Simulation summary

According to r2SCAN+rVV10//rev-vdW-DF2, cyclo[C(CHCH)CHCHCHCH]* → CHCHCHCHCCHCH* on Rh(100) (remark: the same calculation in rev-vdW-DF2 missed its lab check) has a forward activation barrier from the adsorbed reactant of 1.04 eV.
According to HSE06-D3(BJ)//r2SCAN+rVV10, the reaction Fe(CO)5 → Fe(CO)4* + CO (neutral ligand's displacement) on hydroxylated monoclinic HfO2(-111), with 2.3 terminal OH and 2.3 bridging OH per nm² (1.31 nm² cell) (remark: not checked against measurements) has an activation energy with respect to the adsorbed reactant of 1.40 eV, an ETS − E(separated reactants) of 0.47 eV, an activation energy of the reverse reaction starting from the adsorbed products of 0.58 eV and an Ea,overall incl. desorption (largest energy increase from any state to a later one) of 1.40 eV.
At the rev-vdW-DF2 level, an ordered monolayer of the phosphonic acid C8H19O3P (R-PO(OH)2 → RPO3H* + ½ H2, R = octyl) on bare NiAl(110) (4.33 molecules per nm², 1 per cell) (remark: this kind of calculation missed its lab check; such changes were mostly too negative) shows a work function change upon coating of -1.92 eV.
According to r2SCAN+rVV10 on r2SCAN geometries, the recoil ejection of GeCl from the surface of Si0.5Ge0.5(100)-(2 × 1) with singly H-capped dimer atoms and 4.9 × 10¹⁴ cm⁻² of H replaced by Cl (kick along the outward normal to the group GeCl as a whole, which has 2 Ge-Si and 1 Ge-Ge bonds to the surface and whose Ge lies 2.10 Å below the highest atom, 1.22 nm² cell at 0 K) (remark: not checked against measurements) has an energy required to fully detach neutral GeCl without re-optimisation of either fragment of 5.49 eV.
According to rev-vdW-DF2, an ordered monolayer of the thiol C4H10S (R-SH → RS* + ½ H2, R = butyl) on adsorbate-free Cu(110) surface (4.46 molecules per nm², 2 per cell) (remark: this kind of calculation missed its lab check; without the metal adatoms that real thiolates bind; such changes were mostly too negative; a thicker slab binds a little more weakly) has a work function change upon coating of -0.47 eV.
According to DFT-LDA, antiparallel 2L GeI2 at the AbC AcB → AbC BaC sliding midpoint (sites lettered from the bottom, anions in capitals) (remark: not checked against measurements) has an E − E(AbC AcB) of 17.58 meV per unit cell and an interlayer distance between facing atomic planes of 3.363 Å.
At the r2SCAN ΔSCF on r2SCAN+rVV10 geometries level, a Cl atom (bonded to 3 F, and to O of the surface) of intact adsorbed ClF3 on bare monoclinic ZrO2(-111) (coverage 0.75 per nm²) (remark: its lab check passed, but had no case like this; at best metastable, as a reacted form is lower; less sure, as electrons probably drifted into a level that the hole pulls down) shows a binding energy Eb of the chlorine 2p3/2 level with respect to the vacuum level of the surface without adsorbates (calibrated to one measured line) of 208.24 eV.
At the ωB97M-V/SMD//B3LYP-D4 level, the second intermediate in the aqueous cleavage of the Ge-Ge bond of Ge(GeH3)(OH)2-GeH3 (a cluster model of germanium) by F⁻ (2 further explicit waters, etchant at 1 mol/L, associative path; at this point: with the bond broken and a new group on the center) shows a charge of the central Ge in Knizia's intrinsic atomic orbital scheme of 1.37 e, an IAO-derived partial atomic charge on the Ge being displaced of -0.40 e and a Wiberg bond index of the newly formed Ge–F bond of 0.57.
According to r2SCAN meta-GGA, ruthenium solute at the Σ7 CSL symmetric tilt boundary (321)[-111] in fcc iridium (substituting for Ir 0.5 Å from the boundary plane, one solute atom per 0.83 nm²) (remark: this method missed its lab check) has a solute segregation energy, referenced to a substitutional site in bulk Ir (negative values favour segregation) of 0.15 eV.
At the r2SCAN+rVV10 on rescaled rev-vdW-DF2 geometries level, a layer of atomic N on the Pt(111) surface (10.6 N atoms/nm²) (remark: the same calculation in rev-vdW-DF2 missed its lab check on pure metals; metastable, as a structure with two adatoms bonded lies lower) shows a mean E_ads per N from NH3(g) with release of 3/2 H2(g), negative for exothermic adsorption of 2.05 eV.
According to RPBE-D3//r2SCAN+rVV10, SiMe4 adsorbed on fluorinated bixbyite Y2O3(111), with 3.1 bridging F per nm² (coverage 0.52 per nm², intact) (remark: not checked against measurements) has an E_slab+ads − E_slab − E_ads,free of -0.66 eV.
At the HSE06 ΔSCF on r2SCAN+rVV10 geometries level, a surface Ti atom (bonded to 5 O, and to O of the adsorbate; 0.8 Å below the adsorbate-free surface's top heavy atom) beside intact adsorbed O3 on bare anatase TiO2(101) (coverage 0.86 per nm²) (remark: its calibration, in a metal, may not carry over; less sure for a transition metal in a compound) shows a binding energy Eb of the titanium 2p3/2 level with respect to the vacuum level of the surface without adsorbates (calibrated to one measured line) of 463.63 eV.
According to r2SCAN+rVV10, the reaction N-SiHCl2* + N → N-SiCl2* + NH (hydrogen abstraction by a radical; following N-H* + SiHCl3 → N-SiHCl2* + HCl; the grafted Si is bonded to one NH of the surface) on β-Si3N4(0001) with 6.0 NH2 and 6.0 NH per nm² (1.50 nm² cell) (remark: not checked against measurements; no other adsorption site was searched) has an energy change on reactant adsorption (adsorbed minus separated) of -0.11 eV.
According to ωB97M-V/SMD//B3LYP-D4, In-O bond breaking by HF(aq) plus H3O⁺(aq) in In2O3 modeled as an In(OH)F(H2O)-OIn(OH)2(H2O) cluster (3 further explicit waters, etchant at 1 mol/L, its parts already together, a path on which the metal first binds the new group) (remark: this method missed its lab check; a structure keeps a stray imaginary mode; includes the metal's uptake of water; the metal may hold too few waters; forms with a further bridge, which can be much lower, were left out) has an electronic energy of the second transition state relative to the separated reactants (In-O forms and In-O breaks) of -176.9 kJ/mol.
According to RPBE//rev-vdW-DF2, the reaction Co(CO)4* → Co(CO)3* + CO* on Co/Si-terminated CoSi(100) precovered with 6.8 Cl per nm² (1.17 nm² cell) (remark: the surface itself rearranges; the layer rearranges into a higher form than its reference, and a lower one may exist) has an apparent activation barrier, referenced to the gas-phase reactant of 0.87 eV.
At the optB86b-vdW on r2SCAN geometries level, Cd_P in MoP (space group No. 187) (remark: not checked against measurements) shows a solution energy of Cd relative to bulk Cd and bulk P of 3.83 eV.
According to r2SCAN meta-GGA, Be on Ga's site next to Fe on Ga's site in beta-Ga2O3 (space group C2/m) (charge 0, at a 6-fold site of Ga and a 4-fold site of Ga, C1 symmetry, local vibrational mode: the highest of 2) has a kinetic energy distribution (KED) fraction for the Be atom in the defect of 0.69, a proportion of the vibrational mode's kinetic energy carried by an O neighbour 1.58 Å away from the Be of the defect (greater share of 2 such neighbours) of 0.13 and a proportion of the vibrational mode's kinetic energy carried by an O neighbour 1.58 Å away from the Be of the defect (lesser share of 2 such neighbours) of 0.12.
According to optB88-vdW//rev-vdW-DF2, the CH3OH* → CH2OH* + H* step on the (0001) facet of Ru precovered with 2.9 TMM per nm² (1.02 nm² cell, tmm: trimethylenemethane) (remark: the same calculation in rev-vdW-DF2 missed its lab check on clean surfaces' barriers; it binds differently on the clean surface) has a change in apparent activation energy relative to the clean surface, both measured from the gas phase of 0.66 eV.
At the r2SCAN+rVV10 level, TiO2-terminated tetragonal SrTiO3(001), initially clean, with 7.4 HCl nm⁻² adsorbed (1.21 nm² cell) (remark: a rebuilt layer, which a real surface needn't reach) shows a mean Bader charge before the modification, lifted surface Sr bonded to 4 Cl of the added atoms of 1.62 e, a Bader charge after modification (mean), lifted surface Sr bonded to 4 added Cl of 1.63 e, an average length of the intact Sr–O back bonds before surface modification (lifted surface Sr bonded to 4 added Cl) of 2.671 Å and a final mean length of the Sr–O back bonds that survive modification, for surface Sr lifted and bonded to 4 added Cl of 2.829 Å.
At the LAK ΔSCF on r2SCAN geometries level, the O atom (of those within 4 Å) whose 1s level changes most at an O vacancy holding one H (charge -1; with two electrons trapped on metals) in amorphous phase of In-Ga-Zn-O with 4:1:1 cation stoichiometry (remark: not checked against measurements; a learned potential made the glass; most sites may ionize in a larger cell; some sites aren't minima in HSE06; some sites include a lasting rearrangement of the glass; most sites are probably less stable than at charge +1) shows a 1σ width of the O 1s core-level shift (CLS) distribution for 23 sites of 0.52 eV.
According to PBEsol ΔSCF on r2SCAN+rVV10 geometries, an N atom (in C4H12NSi; bonded to 2 C and Si; accepting an H bond from O) of the adsorbed product of the step O-H* + SiH2(NEt2)2 → O-SiH2(NEt2)* + HNEt2 on Si(100)-(2×1) with every dimer capped by one OH and one H, the OH groups aligned on one side of the row (coverage 0.85 per nm²) (remark: not checked against measurements; the surface is metastable, as it has a lower form; the product may have lower forms) has a N 1s CLS vs. N bonded to 2 C and Si in gaseous SiH2[N(C2H5)2]2 of -0.13 eV.
At the RPBE on rescaled r2SCAN geometries level, a substrate-free layer, 0.76 nm thick, parallel to the (10-10) plane of Al3Ni2 (space group No. 164) (7 atomic layers, both faces Al-terminated) (remark: this method missed its lab check on elements' work functions) shows a WF of 3.94 eV.
According to RPBE//r2SCAN+rVV10, the etch step XeF2(g) → 2 F (each on 1 Ta) + Xe (on 1 Ta) (XeF2 breaking its Xe-F bond) on unpassivated TaC(100) surface (1.29 nm² cell) (remark: not checked against measurements) has a ΔE from the separated reactants to the product of -6.66 eV.
According to ωB97M-V/SMD//B3LYP-D4, the reaction in which HF2⁻, accompanied by NH4⁺, splits the Si–N bond of the silicon nitride model fragment Si(NH2)(OH)2-N(SiH3)2 in an aqueous medium (3 further explicit waters, etchant at 1 mol/L, its parts already together, associative path) (remark: this method missed its lab check; probably overstates the barrier, as another protonated group would leave first; ωB97M-V's Si-N barriers are far below those from measured etch rates) has a largest free energy barrier at 25 °C measured from the reactants or any preceding minimum of 33.9 kJ/mol and a log10 of the pseudo-first-order Eyring rate constant per bond in s⁻¹ at 25 °C and 1 mol/L preassociated etchant of 6.9.
At the DD-PBE0 on HSE06 geometries level, K_i in α-quartz SiO2 (charge 0, spin 1/2, about C1 symmetry, nucleus: K with 7 O at 2.40 to 2.76 Å, part of the defect, 2.93 Å from the atom with the most spin) (remark: this charge is never the stable one) shows a CQ(³⁹K) of -5.17 MHz and an integrated spin magnetization in the atom's Voronoi volume of 0.002 electrons.
According to r2SCAN meta-GGA, Sb substituted for Si at the coincidence interface of tetragonal MoSi2(110) and the Ti(0001) surface (one solute atom per 0.71 nm², matched at 4:9 surface cells, rotated by 0.1°, Ti strained by 2.8% and 2.5%) (remark: not checked against measurements; an idealized interface, with no sites tried inside the Ti; a lower structure may exist; a lower, rearranged form isn't counted; the conductor would break within itself first) has a free-surface segregation energy of a solute on the Ti fracture surface relative to substitution in bulk MoSi2, negative if bound of -2.87 eV.
According to r2SCAN meta-GGA, the F_N–Mg_Ga complex in wurtzite GaN (space group No. 186) (charge -1) has a QTAIM charge of a single Ga atom 2.3 Å away from the defect centre of 1.32 e, a q_Bader(Ga) for one atom 2.5 Å from the defect center (lower of 2 distinct values at this distance) of 0.92 e, a Bader charge on a single Ga atom at 2.5 Å from the defect centre, the higher of 2 distinct values there of 1.67 e, a QTAIM charge of a single N atom 2.5 Å away from the defect centre of -1.71 e, a QTAIM charge of a single N atom 2.7 Å away from the defect centre of -1.73 e and a QTAIM charge of a single N atom 2.8 Å away from the defect centre of -1.74 e.
According to r2SCAN meta-GGA, a Zn atom (bonded to 4 O; to 5 O without the defect; 2.87 Å from the defect) at interstitial H (charge -1; as H on metal; nearest metals Zn at 1.6 Å, Zn at 1.7 Å, Zn at 2.9 Å, Zn at 3.1 Å and Ga at 3.2 Å) in non-crystalline Ga-Zn oxide of metal composition Ga:Zn = 1:2 (remark: not checked against measurements; a learned potential made the glass; usually not the lowest form at this charge; without the cell's charged background, about 0.2 eV higher per unit of positive charge; with the core hole its sign may differ) has a ΔEB(Zn 1s, initial state) with respect to the pristine-film Zn average of -0.49 eV and an initial-state Zn 1s core-level binding energy shift relative to the same atom in the defect-free structure of -0.25 eV.
According to r2SCAN meta-GGA, diffusion of the Si vacancy along the coincidence interface of B20 CoSi(001) with Ta-terminated WC-type TaN(0001) (matched at 8:21 surface cells, rotated by 0°, TaN strained by -0.5% and -1.5%) (remark: this method missed its lab check; an idealized interface; the host has moments that may be an artifact; not relaxed in its magnetic state; r2SCAN probably overstates its magnetism; the interface was relaxed in a higher electronic state) has an energy of the defect at the boundary minus that of the same defect in bulk CoSi of -1.53 eV.
At the r2SCAN on r2SCAN+rVV10 geometries level, a surface O atom (bonded to 3 Mo, and to Hf of the adsorbate; 0.2 Å above the adsorbate-free surface's top heavy atom) beside intact adsorbed HfCp2Cl2 on Mo(110), with half a layer of O in threefold hollows (2×1) (coverage 0.89 per nm²) shows a ground-state Bader charge of O of -1.22 e and a Bader charge on core-ionised O, counting the hole's positive charge of -0.82 e.
According to r2SCAN+rVV10, the band of the O-H stretch of weakly hydrogen-bonded OH bonded to three La (one mode per cell) at the reacting site after the step O-H* + O-HfCl3* → (O)2HfCl2* + HCl (earlier: HfCl4 binds at O-H and loses Cl as HCl) on hydroxyl-terminated hexagonal La2O3(0001) with a surface OH density of 10.0 nm⁻² (1.2 nm² cell) (remark: such values missed their lab check in r2SCAN+rVV10; one of several forms of this termination; the product may have lower forms; rough for a hydrogen-bonded group) has a Morse estimate of the anharmonic vibrational wave number of 3590 cm⁻¹.
At the r2SCAN meta-GGA level, V migration by the interstitial mechanism in TaB2 (space group P6/mmm) (remark: not checked against measurements; the ideal crystal is unstable in this method) shows a migration barrier within the (001) plane of 2.22 eV, a migration energy for three-dimensional diffusion of 2.42 eV, a highest saddle-point energy along the V diffusion path relative to bulk V of 9.91 eV, an energy of the true interstitial relative to the lowest-energy configuration, in which it occupies a host site of 1.65 eV and a migration barrier for purely interstitial diffusion, without occupying a host lattice site of 0.57 eV.